DFT results

formula & symmetry & case & theory & remark & result \\
\hline
amorphous 4:1:1 indium-gallium-zinc oxide & - & interstitial H (charge 0; as H on metal; nearest metals Zn at 1.7 Å, In at 2.5 Å, In at 2.7 Å, Zn at 2.9 Å and In at 3.1 Å) & HSE & not checked against measurements; a learned potential made the glass; the structure isn't a minimum in HSE06 & E(q) − ½[E(q−1) + E(q+1)], positive when this form is never stable, hydride only at -1 2.28 eV \\
PtS$_{2}$/Al$_{2}$Te$_{3}$ heterobilayer with polar α-In$_{2}$Se$_{3}$-type Al$_{2}$Te$_{3}$ & - & 2×2 top layer, 30° interlayer rotation, √3×√3 polar bottom layer strained to fit, its intrinsic dipole pointing away from PtS$_{2}$ above its sixfold side & rev-vdW-DF2 & not checked against measurements & change in electrostatic potential from the vacuum below to the vacuum above -1.486 V \\
zircon (ZrSiO$_{4}$) & - & pair made of a nitrogen-for-oxygen substitution and a fluorine-for-oxygen substitution (NO–FO), charge -1, spin 1/2, about Cs symmetry, nucleus: Zr with 7 O at 2.15 to 2.32 Å and 1 F at 2.26 Å, with the most spin & DD-PBE0 on HSE06 geometries & this charge is never the stable one & net spin within the atom's Voronoi cell 0.731 electrons \\
diamond cubic Si & Fd-3m & pair made of a substitutional selenium dopant and a substitutional selenium dopant (SeSi–SeSi), charge +1, spin 1/2, about D3d symmetry, nucleus: Si with 4 Si at 2.35 to 2.37 Å, 3.74 Å from the atom with the most spin, mean of 12 alike & HSE & probably depends on the cell's size; sensitive to the k-mesh; the isotropic part lacks core polarization & A$_{iso}$(²⁹Si) -11.9 MHz; ²⁹Si dipolar hyperfine coupling T (A∥ = a$_{iso}$ + 2T) -0.49 MHz \\
clean RuAl(110) surface & - & ordered monolayer of the amine C8H19N (R-NH2 → RNH2*, R = octyl), coverage 3.99 molecules nm⁻², 1 per surface cell & r2SCAN+rVV10 on rev-vdW-DF2 geometries & this kind of calculation missed its lab check; r2SCAN+rVV10's magnetism here may be an artefact; such changes were mostly too negative & overlayer-induced change in work function ΔW -2.67 eV \\
SiCl$_{4}$ on the PF$_{3}$-modified Mo$_{3}$Si(110) slab (silicon termination, initial PF$_{3}$ surface density 3.7 per nm²) & - & surface cell area 1.35 nm² & optB88-vdW//rev-vdW-DF2 & the same calculation in rev-vdW-DF2 missed its lab check on clean surfaces & E$_{ads}$ (negative if bound) -0.71 eV; ΔΔE_ads vs. clean surface (positive = weaker binding) -0.17 eV \\
a-In-Ga-O (cation ratio In:Ga = 1:2) & - & Ga atom (bonded to 5 O; 2.62 Å from the defect) at interstitial H (charge +1; as a hydroxyl; nearest metals Ga at 2.4 Å, Ga at 2.5 Å, In at 2.5 Å, Ga at 2.6 Å and In at 2.8 Å) & r²SCAN & such values missed their lab check; a learned potential made the glass & ⁷¹Ga quadrupolar coupling constant C_Q -8.5 MHz; asymmetry parameter η of the electric field gradient tensor 0.57 \\
NbN & P-6m2 & interstitial Na & optB86b-vdW on r2SCAN geometries & not checked against measurements; a structure wasn't relaxed in its final electronic state & Na defect formation energy (reference: elemental bulk Na) 9.80 eV \\
reactant adduct in the vapor-phase ligand-exchange step WH(CH$_{3}$)$_{5}$ + BH$_{3}$ → WH$_{2}$(CH$_{3}$)$_{4}$ + BH$_{2}$CH$_{3}$ & - & 2S+1 = 1 & ωB97X-D3(BJ) & - & W–C distance (bond broken in the reaction) 2.18 angstrom; W-C MBO (bond broken on reaction) 1.10; B–H distance (bond broken in the reaction) 1.30 angstrom; B-H MBO (bond broken on reaction) 0.51; W–H distance (bond formed in the reaction) 1.91 angstrom; bond order (Mayer) of the W–H bond formed on going from reactants to products 0.40 \\
pristine iridium (111) substrate & - & Co atom (in C11H10Co2O5; bonded to 5 C and Co) of the adsorbed product of the step CCTBA → CO* + C11H10Co2O5* (CCTBA dissociates at its Co-C bond), adsorbate coverage of 0.98 per nm² & r2SCAN on r2SCAN+rVV10 geometries & the product may have lower forms; a charge-transfer final state, so the main line may lie higher & net Bader charge of the core-ionized cobalt atom, core-hole charge included 0.39 e; gain in QTAIM electron population of the adsorbate due to the core hole (exaggerates the charge transfer) 0.91 \\
a-In-Ga-O (cation ratio In:Ga = 1:1) & - & O atom (bonded to 4 In; 3.54 Å from the defect) at interstitial H (charge +1; as a hydroxyl; nearest metals Ga at 2.4 Å, In at 2.6 Å, In at 2.6 Å, In at 2.7 Å and In at 2.9 Å) & r²SCAN & not checked against measurements; a learned potential made the glass; without the cell's charged background, about 0.2 eV higher per unit of positive charge; with the core hole its sign may differ & initial-state O 1s core-level binding energy shift relative to the O average in the defect-free film 0.32 eV; initial-state oxygen 1s core-electron binding energy minus that of the same atom without the defect 0.15 eV \\
H$_{2}$ on Mo(321) with 3.6 preadsorbed N(CH$_{3}$)$_{2}$ per nm² & - & surface cell area 1.11 nm² & r2SCAN+rVV10//rev-vdW-DF2 & the same calculation in rev-vdW-DF2 missed its lab check on clean surfaces; an adsorbed state may be short-lived; it may split as it lands & E$_{ads}$ (negative if bound) -0.43 eV; ΔΔE_ads vs. clean surface (positive = weaker binding) 0.14 eV \\